First-principles data

| Crystal | Case | Method | Result |
|---|---|---|---|
| orthorhombic Pca2_1 ZrO2 with Gd and Sc on 3.12% and 3.12% of the cation sites and compensating V_O on 1.56% of the O sites | σ = 0, single SQS configuration, Zr30GdScO63 | r2SCAN+rVV10 | mean Gd charge state from Bader partitioning, positive for electron loss 2.21 e; mean Zr charge state from Bader partitioning, positive for electron loss 2.69 e; mean Sc charge state from Bader partitioning, positive for electron loss 2.10 e; mean O charge state from Bader partitioning, positive for electron loss -1.35 e |
| gadolinium-doped Hf0.5Zr0.5O2 in the polar Pca2_1 phase, Gd on 6.25% of cation sites with compensating V_O on 1.56% of O sites | (111) layer biaxially strained by 0%, one Hf15Zr15Gd2O63 quasirandom cell, no configurational averaging | r2SCAN+rVV10 | mean Gd charge state from Bader partitioning, positive for electron loss 2.20 e; mean Hf charge state from Bader partitioning, positive for electron loss 2.73 e; mean Zr charge state from Bader partitioning, positive for electron loss 2.68 e; mean O charge state from Bader partitioning, positive for electron loss -1.36 e |